compound  symmetry  system  theory  result
Cu₁₀Ge₃  C2/m  (114̄) slab  the study of adsorption in HSE06+D4 (starting from r²SCAN's structures)  H adsorption energy (HSE06+D4) -0.42 eV; S adsorption energy (HSE06+D4) -1.26 eV; difference in adsorption energies ΔE_ads(H) − ΔE_ads(S) from D4-corrected HSE06 0.84 eV
Ca7Mn16BeAs16  Pm  -  r2SCAN meta-GGA  shear modulus 37 GPa; tensile modulus 92 GPa
Ni3ReTe8  P-3m1  -  r2SCAN meta-GGA  calculated band gap 0.00 eV
Sc₂Be₁₅Si₂  R3̄m  element: Si  r2SCAN meta-GGA  surface energy γ of the lowest-energy face in its most stable termination 1.28 J/m²; electron work function for the energetically most favorable surface orientation and termination 3.99 eV; proportion of silicon on the lowest-energy crystal face as viewed from above 43 %
ordered W₀.₂₅Mo₀.₇₅  Fm3̄m  -  r2SCAN meta-GGA  theoretical density 12.47 g/cm3; E_compound − E_competing phases 1 meV per atom; crystal binding energy relative to isolated atoms 6.22 eV/atom; density of states at the Fermi energy 0.53 per eV per atom
Y₂Ni₂S  R3̄m  (011̄5) slab  GGA-PBEsol  surface energy per unit area 1.13 J/m²
ordered Hg₀.₅Cd₀.₅BeSe₂  I4̄  -  DD-r²SCANH with spin-orbit coupling  smallest vertical gap relative to the band gap E_g, both from DD-r2SCANH 0.00 eV
Ti2Ta4C5  C2/m  -  r2SCAN meta-GGA  theoretical density 11.35 g/cm3; E_compound − E_competing phases -16 meV per atom; crystal binding energy relative to isolated atoms 8.07 eV/atom; density of states at the Fermi energy 0.14 per eV per atom
Se₄N₄  C2/c  -  HSE06 hybrid DFT  calculated direct band gap 2.74 eV
SrHf(BO₃)₂  P3̄1c  -  G0W0 from r²SCAN  calculated QP gap at the G0W0 level 8.22 eV
IrGa₂  Fm3̄m  (111) slab  r2SCAN meta-GGA  hydrogen adsorption energy calculated with the r²SCAN functional -0.34 eV
KNa5Ba3O6  P21/m  -  PBE0  atomic volume 17.6 Å3/atom